Crystal & Symmetry & Method & Inversion energy by PBEsol (negative if inverted) [eV] \\
\hline
hexagonal CaAuSb & P6$_{3}$mc & PBEsol with spin-orbit coupling & -0.86 \\